DFT results

r2SCAN gives LaAgGa2Al4 [P4/mmm] a formation energy of -0.4 eV per atom. r2SCAN gives Ru1 Ti2 Zr1 [#71] a Drude plasma energy ħΩ_p of 3.81 eV, an RMS Fermi velocity of 3.09 ×10⁵ m/s, a ρλ of 11.2 ×10⁻¹⁶ Ω m², a lowest plasma frequency ωp of 3.57 eV, a max. plasma freq. of 4.25 eV and a resistivity–mean free path product along the best axis of 8.81 ×10⁻¹⁶ Ω m². r2SCAN with spin–orbit coupling predicts that Br5 In2 Rb1 Zn1 [#140] has a hole-band spin splitting of 0.00 meV, a VB spin-splitting coefficient α of 0.00 eV Å, a spin splitting of the conduction band of 0.00 meV and a conduction-band spin-splitting constant α of 0.00 eV Å. r2SCAN predicts that B3 Cr1 [#166] has an E_above_hull of 71 meV per atom, a cohesive energy of the solid of 5.74 eV per atom and a crystallographic density Dx of 4.29 g/cm3. r2SCAN predicts that Cr4SiSe8 [F-43m] has a K/μ of 1.87, a speed of longitudinal sound waves of 4.33 km/s, a transverse speed of sound of 2.42 km/s, an average elastic wave velocity vm of 2.69 km/s, a Debye temperature of 287 K and a minimal lattice thermal conductivity (k_min) of 0.66 W/(m·K). r2SCAN predicts that Ba2Cu2Ga [Immm] has an imaginary part of the dielectric constant due to interband transitions at 0.5 eV of 44, an imaginary part of the dielectric constant due to interband transitions at 0.75 eV of 33, an imaginary part of the dielectric constant due to interband transitions at 1 eV of 31, an imaginary part of the dielectric constant due to interband transitions at 1.25 eV of 22, an imaginary part of the dielectric constant due to interband transitions at 1.5 eV of 22 and an imaginary part of the dielectric constant due to interband transitions at 2 eV of 13. HSE06 gives Cu1 Eu1 S2 Sc1 Se1 [#63] a calculated smallest direct band-gap energy Eg,dir of 1.28 eV. r2SCAN predicts that C1 Sc1 Sn1 Ti2 [#123] has a Vzz(Sc) of -8.77 ×10²¹ V/m², an EFG asymmetry parameter η at the Sc site of 0.00, a Sc NQCC (absolute value) of 46.7 MHz, a highest nuclear quadrupole resonance frequency of scandium of 10.0 MHz, a Vzz(Ti) of -12.7 ×10²¹ V/m² and an EFG asymmetry parameter η at the Ti site of 0.05. r2SCAN predicts that C1 Mg1 Ni2 Rh1 [#123] has an average volume per atom of 12 A^3/atom. r2SCAN predicts that Ag1 Au1 La1 Y1 [#38] has a lanthanum 5d density of states at the Fermi energy per eV per lanthanum atom of 1.01, a lanthanum 4f density of states at the Fermi energy per eV per lanthanum atom of 0.13, an yttrium 4d density of states at the Fermi energy per eV per yttrium atom of 0.92, a silver 4d density of states at the Fermi energy per eV per silver atom of 0.033 and a gold 5d density of states at the Fermi energy per eV per gold atom of 0.041. r2SCAN predicts that Ga1 Pd3 Sr2 Zn4 [#115] has a worst-axis ρ0λ of 20.4 ×10⁻¹⁶ Ω m². r2SCAN gives Ag1 Si2 Sr2 [#12] an interband ε2 averaged over 800–2500 nm of 11.